With DFT-r2SCAN, we obtain for cubic LiCaMn6O8 (#225) a density ρ of 4.94 g/cm³, a decomposition energy ΔE_d (compound minus competing phases) of 76 meV per atom, a cohesive energy per atom of 4.92 eV atom⁻¹ and a total DOS at the Fermi energy of 0.21 per eV per atom.

With r2SCAN+rVV10, we obtain for tetragonal PbFeSb2Te5 (#84) a net magnetization of 0.00 μ_B/atom.

With a test of r2SCAN+rVV10's magnetic order (no splitting calculated), we obtain for monoclinic MnSnO3(OH) (#9) an average altermagnetic spin splitting (HSE06) of 0.000 eV.

Calculations on Na3MgHP2O8 (P-1) with DFT-r2SCAN yield an E_f of -2.43 eV atom⁻¹.